DFT results

clean Al(111), band of the rock of CH3 bonded to Si (the 3rd highest in wavenumber of 3 such; one mode per cell) at the reacting site after the step SiMe3(NMe2) → SiMe3* + NMe2*, cell covering 1.1 square nanometres; rev-vdW-DF2 (remark: not checked against measurements; the product may have lower forms); infrared intensity (per cell, field normal to the surface): 0.0 km/mol